{"formula": "RbKZnSn", "sg": "#11", "case": "+3.6% (001) biaxial strain", "xc": "MGGAC", "remark": "doubtful: the k-points may have missed a band edge, or a crossing of bands", "computed energy band gap [eV]": 0.73}
{"formula": "GaAl2BP4", "sg": "R3m", "case": "-2.4% biaxial strain in the (0001) plane", "xc": "HSE06", "computed minimum direct band gap [eV]": 2.005}
{"formula": "Er3As2S", "sg": "#164", "case": "with the lattice vectors of Sc3As2S", "xc": "r2SCAN", "remark": "doubtful: the cell isn't fully relaxed", "electronic DOS in a window of about ±0.2 eV centered on the Fermi energy [states/eV per atom]": 1.047, "spin polarization near EF [%]": -84.36, "highest spin moment of any atom [Bohr magnetons]": 2.954}
{"formula": "Ba2CuO3", "sg": "#71", "case": "+1% strain along [001], no Poisson relaxation", "xc": "PBEsol", "frequency of the lowest Γ-point optical mode (negative values denote imaginary frequencies) [cm⁻¹]": 87.68}
{"formula": "NaK2AgO2", "sg": "I4/mmm", "xc": "PBEsol", "remark": "without LO-TO splitting", "highest phonon wavenumber at q = 0 (without LO–TO splitting) [cm⁻¹]": 572}
{"formula": "PbCd5Te6", "sg": "R3", "xc": "SevenNet-0 (machine-learned potential)", "E_f [eV atom⁻¹]": -0.46}
{"formula": "Mo3TiC2Sn2", "sg": "#156", "xc": "SCAN", "electronic DOS in a window of about ±0.2 eV centered on the Fermi energy [states/eV per atom]": 0.495}
{"formula": "ZrSeTe", "sg": "#156", "xc": "r2SCAN", "electronic DOS in a window of about ±0.4 eV centered on the Fermi energy [states/eV per atom]": 0.192}